We ran PW91 on the (11-20) surface of In2Bi (P63/mmc) (10.8 Å film) and found that its E_surf is 0.33 J/m^2.
We ran PET-OMat-S (machine-learned potential) on a (100) slab of Ga₅NP₃As (Imm2) (5.6-Å-thick slab) and found that its E_surf is 0.74 J/m^2.
We ran r2SCAN on a (010) slab of Ge₂BiSbTe₅ (Cm) (9.1-Å-thick slab) (remark: doubtful: it includes the strain energy of another functional's geometry) and found that its E_surf is 0.21 J/m^2.
When the (001) surface of KF (Fm-3m) (13.5 Å film) is calculated with WC (remark: doubtful: it includes the strain energy of another functional's geometry), the E_surf is 0.19 J/m^2.
When a (10-10) slab of ScHfSi (P6₃/mmc) (12.1-Å-thick slab) is calculated with PET-OMat-S (machine-learned potential), the E_surf is 1.51 J/m^2.
We ran LDA on a (0001) slab of α-cobalt (10.1-Å-thick slab) (remark: doubtful: it includes the strain energy of another functional's geometry) and found that its E_surf is 3.08 J/m^2. In experiments on Co (β (HCP), P63/mmc), the mean surface energy is 2.1 J/m².
We ran PET-MAD-S 1.6 (machine-learned potential) on the (001) surface of C49 TiSi2 (Cmcm) (5.3 Å film) and found that its E_surf is 1.94 J/m^2.
We ran SevenNet-l3i5 (machine-learned potential) on a (110) slab of RuNi (P4/mmm) (9.1-Å-thick slab) and found that its E_surf is 2.24 J/m^2.
We ran EAM (force field) on the (010) surface of MoFe (Cmme) (6.3 Å film) and found that its E_surf is 1.73 J/m^2.
We ran MS2 on a (10-11) slab of Ga₂Se₃ (digallium triselenide) (R-3c) (8.0-Å-thick slab) (remark: doubtful: it includes the strain energy of another functional's geometry) and found that its E_surf is -0.07 J/m^2.
We ran SevenNet-l3i5 (machine-learned potential) on the (010) surface of Ta3CN2 (Cm) (4.4 Å film) and found that its E_surf is 2.79 J/m^2.
We ran LDA on a (0001) slab of Pt₂Ni (P-3m1) (12.9-Å-thick slab) (remark: doubtful: it includes the strain energy of another functional's geometry) and found that its E_surf is 1.61 J/m^2.
When the (10-10) surface of hcp Pd (P63/mmc) (4.8 Å film) is calculated with revPBE, the E_surf is 1.12 J/m^2. When Pd (fcc, Fm-3m) is measured, the mean surface energy is 2.1 J/m².
When a (001) slab of ThB₁₂ (thorium dodecaboride) (Fm-3m) (11.3-Å-thick slab) is calculated with rVV10 (remark: doubtful: it includes the strain energy of another functional's geometry), the E_surf is 3.66 J/m^2.
When a (11-20) slab of WC-type niobium mononitride (8.8-Å-thick slab) is calculated with r2SCAN (remark: doubtful: it includes the strain energy of another functional's geometry), the E_surf is 3.21 J/m^2.
We ran EAM (force field) on the (110) surface of Ta3MoCo2 (Fmm2) (8.5 Å film) and found that its E_surf is 2.25 J/m^2.